{"compound": "Rb2ScSbSe4", "space_group": "P2/m", "method": "SevenNet-0 (machine-learned potential)", "G_H [GPa]": 14.65, "Hill-averaged Young's modulus [GPa]": 38.04, "Poisson's ratio ν_H in the Hill approximation": 0.298, "polycrystalline longitudinal sound velocity [km s⁻¹]": 3.372, "polycrystalline transverse sound velocity [km s⁻¹]": 1.807, "θ_D^el [K]": 192.8}
{"compound": "hexagonal close-packed argon", "system": "pressurized to 1 GPa", "method": "r2SCAN+D3(BJ)", "remark": "doubtful: two programs disagree under rVV10", "directionally averaged hole effective mass (harmonic mean) [m₀]": 2.293}
{"compound": "tetragonal SnZrLaKO6", "space_group": "I-4", "system": "(110) biaxial strain, ε = -2%", "method": "r²SCAN", "remark": "doubtful", "electron band mass [m₀]": 1.04}
{"compound": "orthorhombic VLaSrO4", "space_group": "Cmcm", "method": "r²SCAN", "density [g cm⁻³]": 6.024, "mean nearest-neighbor separation [Å]": 2.116, "lattice parameter a [Å]": 5.454, "cell length b [Å]": 12.62, "c-axis length [Å]": 5.471}